First-principles data

* wurtzite GaN co-doped with Be (4.17% of cation sites) and Si (4.17% of cation sites), stress-free, one quasi-random Ga44Be2Si2N48 cell, single domain: r2SCAN+rVV10 (remark: not checked against measurements) elastic constant C11 370 GPa, elastic constant C12 136 GPa, elastic constant C13 98 GPa, elastic constant C33 408 GPa, elastic constant C44 99 GPa
* Mo(111)/wz-Al0.86B0.14N(0001)/Mo(111) heterostructure under short-circuit conditions, 8 cation planes thick, ordered alloy with zigzag chains of the rarer cation, bcc Mo strained to fit the film, abrupt single-domain model: RPBE on r2SCAN+rVV10 geometries (remark: the same calculation in HSE06 missed its lab check) Schottky barrier for electrons Φ_Bn (P away from the contact) 2.79 eV, Φ_n (P pointing toward the interface) 2.07 eV, p-type Schottky barrier with polarisation pointing away from the interface 1.69 eV, hole injection barrier at the electrode to which the polarization points 2.41 eV